r2SCAN+rVV10 gives ZrS2 [R-3m] an average QTAIM atomic volume of Zr of 12.3 Å³ and an average QTAIM atomic volume of S of 29.0 Å³.

r2SCAN gives tetragonal AgRh$_2$Mg$_2$Sc$_5$ [P4/mbm, tetragonal] an average QTAIM atomic volume of Sc of 13.8 Å³, an average QTAIM atomic volume of Mg of 16.9 Å³, an average QTAIM atomic volume of Rh of 37.5 Å³ and an average QTAIM atomic volume of Ag of 34.0 Å³.

r2SCAN+rVV10 predicts that monoclinic AlAuSe$_2$ [P2$_1$/m, monoclinic] has an average QTAIM atomic volume of Au of 24.2 Å³, an average QTAIM atomic volume of Al of 6.2 Å³ and an average QTAIM atomic volume of Se of 34.3 Å³.

r2SCAN gives Zr3MnB7 [Cmcm] an average QTAIM atomic volume of Zr of 12.4 Å³, an average QTAIM atomic volume of Mn of 9.1 Å³ and an average QTAIM atomic volume of B of 9.2 Å³.

r2SCAN gives trigonal Ru$_3$Hf$_2$Sc [P$\bar{3}$m1, trigonal] an average QTAIM atomic volume of Sc of 9.8 Å³, an average QTAIM atomic volume of Hf of 13.0 Å³ and an average QTAIM atomic volume of Ru of 21.3 Å³.

r2SCAN+rVV10 predicts that C7H7N5O2S [P-1] has an average QTAIM atomic volume of C of 10.5 Å³, an average QTAIM atomic volume of H of 5.3 Å³, an average QTAIM atomic volume of O of 17.2 Å³, an average QTAIM atomic volume of N of 14.6 Å³ and an average QTAIM atomic volume of S of 5.5 Å³.

r2SCAN+U gives monoclinic Cu$_2$BiO$_3$ [C2/m, monoclinic] an average QTAIM atomic volume of Bi of 18.2 Å³, an average QTAIM atomic volume of Cu of 12.7 Å³ and an average QTAIM atomic volume of O of 12.1 Å³.

r2SCAN gives rhombohedral Y$_8$CSe$_4$S$_3$ [R$\bar{3}$m, rhombohedral] an average QTAIM atomic volume of Y of 15.5 Å³, an average QTAIM atomic volume of C of 22.2 Å³, an average QTAIM atomic volume of Se of 31.4 Å³ and an average QTAIM atomic volume of S of 26.9 Å³.

r2SCAN gives tetragonal V$_4$Ag$_2$CaO$_{12}$ [P4/nbm, tetragonal] an average QTAIM atomic volume of Ag of 18.2 Å³, an average QTAIM atomic volume of Ca of 11.7 Å³, an average QTAIM atomic volume of V of 7.5 Å³ and an average QTAIM atomic volume of O of 15.3 Å³.

r2SCAN+rVV10 gives tetragonal TlCs$_2$I$_5$ [I4mm, tetragonal] an average QTAIM atomic volume of Cs of 42.4 Å³, an average QTAIM atomic volume of Tl of 24.6 Å³ and an average QTAIM atomic volume of I of 52.6 Å³.

r2SCAN+rVV10 gives monoclinic Mg$_2$Fr$_2$Po$_3$ [C2/m, monoclinic] an average QTAIM atomic volume of Fr of 47.3 Å³, an average QTAIM atomic volume of Mg of 8.1 Å³ and an average QTAIM atomic volume of Po of 63.7 Å³.

r2SCAN gives trigonal Zn$_3$Cu$_4$Ti$_2$ [P$\bar{3}$m1, trigonal] an average QTAIM atomic volume of Ti of 10.3 Å³, an average QTAIM atomic volume of Cu of 14.3 Å³ and an average QTAIM atomic volume of Zn of 13.7 Å³.

r2SCAN predicts that IrPtGa2 [P4/mmm] has an average QTAIM atomic volume of Ir of 17.9 Å³, an average QTAIM atomic volume of Pt of 18.6 Å³ and an average QTAIM atomic volume of Ga of 10.5 Å³.

r2SCAN gives hexagonal InZnLa [P6$_3$/mmc, hexagonal] an average QTAIM atomic volume of La of 24.8 Å³, an average QTAIM atomic volume of Zn of 22.2 Å³ and an average QTAIM atomic volume of In of 31.1 Å³.

r2SCAN gives hexagonal Al$_2$PtPdZr$_2$ [P$\bar{6}$m2, hexagonal] an average QTAIM atomic volume of Zr of 14.4 Å³, an average QTAIM atomic volume of Pd of 24.9 Å³, an average QTAIM atomic volume of Pt of 29.2 Å³ and an average QTAIM atomic volume of Al of 10.1 Å³.

r2SCAN gives La2Cu3InGe4 [P-4m2] an average QTAIM atomic volume of La of 22.1 Å³, an average QTAIM atomic volume of Cu of 15.2 Å³, an average QTAIM atomic volume of In of 20.2 Å³ and an average QTAIM atomic volume of Ge of 21.0 Å³.